Compound	Theory	Remark	Result
Co2MnGe(110)/Sc2Se3(001) stack	r²SCAN+rVV10 with HSE06 band edges	this method failed a lab check: a barrier's change between two metals on one substrate	electron Schottky barrier 0.172 eV; hole Schottky barrier 1.08 eV
Pt2Si3(0001)/CaCd2P2(0001) stack	r²SCAN+rVV10 with HSE06 band edges	this method failed a lab check: a barrier's change between two metals on one substrate	electron Schottky barrier 0.690 eV; hole Schottky barrier 0.928 eV
I41/amd Sn(100) on P21/m HfSe3(101), fit 3	r²SCAN+rVV10 with HSE06 band edges	this method failed a lab check: a barrier's change between two metals on one substrate	electron Schottky barrier 0.746 eV; hole Schottky barrier 0.0809 eV
Nb2Se3(10-1)/cubic CdS(110) stack	r²SCAN+rVV10 with HSE06 band edges	this method failed a lab check: a barrier's change between two metals on one substrate	electron Schottky barrier 0.418 eV; hole Schottky barrier 1.69 eV
δ-NbN(100)/RbLaO2(0001) stack	r²SCAN+rVV10 with HSE06 band edges	this method failed a lab check: a barrier's change between two metals on one substrate	electron Schottky barrier 4.01 eV; hole Schottky barrier 0.731 eV
P6/mmm HfB2(11-20) on Pm-3m KZnF3(100), fit 2	r²SCAN+rVV10 with HSE06 band edges	this method failed a lab check: a barrier's change between two metals on one substrate	electron Schottky barrier 2.99 eV; hole Schottky barrier 3.38 eV
WC(10-10)/La2O2Te(101) stack, coincidence cell 2	r²SCAN+rVV10 with HSE06 band edges	this method failed a lab check: a barrier's change between two metals on one substrate	electron Schottky barrier 2.63 eV; hole Schottky barrier -0.00844 eV
MoP(10-10)/Ca3GeO(121) stack	r²SCAN+rVV10 with HSE06 band edges	this method failed a lab check: a barrier's change between two metals on one substrate	electron Schottky barrier 0.969 eV; hole Schottky barrier -0.360 eV
Al(110)/RuSb2(110) stack	r²SCAN+rVV10 with HSE06 band edges	this method failed a lab check: a barrier's change between two metals on one substrate	electron Schottky barrier -0.0439 eV; hole Schottky barrier 0.566 eV
Ta3B2(100)/Te(10-10) stack	r²SCAN+rVV10 with HSE06 band edges	this method failed a lab check: a barrier's change between two metals on one substrate	electron Schottky barrier 0.459 eV; hole Schottky barrier -0.0472 eV
LaZn(100)/NaH(100) stack, coincidence cell 2	r²SCAN+rVV10 with HSE06 band edges	this method failed a lab check: a barrier's change between two metals on one substrate	electron Schottky barrier 1.38 eV; hole Schottky barrier 3.52 eV
LiCl(001)/CoAl(110) interface	r²SCAN+rVV10 with HSE06 band edges	-	electron Schottky barrier 4.18 eV